compound & space group & functional & remark & enthalpy of formation [eV atom⁻¹] & lab value \\
\hline
RuFe3Si4 & R3 & DFT-LDA & - & -0.68 & - \\
La2CoZrO6 & Fm-3m & r2SCAN+rVV10 & not the ground state & -3.08 & - \\
Sn2Mg3As2O2 & I4/mmm & DFT (PBEsol) & - & -0.94 & - \\
Cr3Te & Fm-3m & DFT (PBE) & doubtful: it includes the strain energy of another functional's geometry & 0.60 & - \\
Au4Ag5Sn3 & P3m1 & r2SCAN meta-GGA & doubtful: it includes the strain energy of another functional's geometry & -0.02 & - \\
TiNbMo4 & P2/m & LAK & doubtful: it includes the strain energy of another functional's geometry & -0.07 & - \\
WP & P-6m2 & r2SCAN meta-GGA & - & -0.43 & - \\
ordered Sb0.5As2.5Ga2 & Cm & r2SCAN meta-GGA & doubtful: it includes the strain energy of another functional's geometry & -0.28 & - \\
SnO & Cmc2_1 & SevenNet-0 (machine-learned potential) & doubtful: it includes the strain energy of another functional's geometry & -1.20 & SnO (P4/nmm): formation enthalpy = -68.4 kcal/mol (single crystal, 298 K) \\
LaPt2Si & R-3m & PET-OMat-S (machine-learned potential) & - & -1.03 & - \\
PtIrSi & Pm & RPBE & - & -0.48 & - \\
YScTa2O8 & P2 & DFT (PBEsol) & - & -3.31 & - \\
La2RuAlO6 & P4/mmm & r2SCAN meta-GGA & doubtful: it includes the strain energy of another functional's geometry & -2.97 & - \\
Ag2CrO4 & Cmcm & r2SCAN meta-GGA & - & -1.12 & Ag2CrO4 (Pnma): formation enthalpy = -732 kJ/mol (298 K) \\
ordered MgGe0.5Si0.5O3 & Cc & TPSS & doubtful: it includes the strain energy of another functional's geometry & -2.54 & - \\
Fe3PdPt3Ni5 & Pmmm & revPBE & doubtful: it includes the strain energy of another functional's geometry & -0.10 & - \\
TaVO5 & Pmn2_1 & DFT (PBE) & - & -2.55 & - \\
MgSiO3 & C2/m & DFT (PBEsol) & - & -2.73 & MgSiO3 (orthoenstatite, Pbca): formation enthalpy = -1546.3 kJ/mol (298 K, calorimetry) \\
CuGe4Se2Te3 & Cm & LAK & doubtful: it includes the strain energy of another functional's geometry & 0.11 & - \\
WPtS2Te2 & P-6m2 & DFT-LDA & doubtful: it includes the strain energy of another functional's geometry & -0.01 & - \\
ReTe2 & R3m & MACE-MPA-0 (machine-learned potential) & doubtful: it includes the strain energy of another functional's geometry & 0.22 & - \\
CuGaOSe & R3m & WC & - & -0.61 & - \\
baddeleyite-type TiO2 & - & DFT-LDA & doubtful: it includes the strain energy of another functional's geometry & -3.44 & TiO2 (phase not stated): formation enthalpy = -944.7 kJ/mol (298 K) \\
SnGeGaSb3Te8 & Pm & r2SCAN meta-GGA & doubtful: it includes the strain energy of another functional's geometry & -0.03 & - \\
ordered Ca0.5Sr0.5TiO3 & Amm2 & r2SCAN meta-GGA & - & -3.42 & - \\
inverse spinel Co2TiO4 & Imma & PBE+U & - & -2.25 & Co2TiO4 (Fd-3m): formation enthalpy = -1447 kJ/mol (298 K) \\
ZrPb2O6 & C222 & PW91 & doubtful: it includes the strain energy of another functional's geometry & -1.43 & - \\
LaAuCoGe2 & I-4m2 & DFT (PBEsol) & - & -0.55 & - \\
ZrVPd2Si4 & P4/mmm & DFT (PBEsol) & - & -0.56 & - \\
Pt2NCl & P-4m2 & SCAN & doubtful: it includes the strain energy of another functional's geometry & 0.26 & - \\
RbTlMg2F6 & P4/mmm & DFT-LDA & doubtful: it includes the strain energy of another functional's geometry & -3.24 & - \\
PbZn5S3Se3 & P3m1 & DFT (PBE) & - & -0.65 & - \\